DFT results

Within r2SCAN+U and HSE06, MoFeLiO4Cl (space group P21/m) is found to have a highest polar longitudinal frequency of 983 cm-1.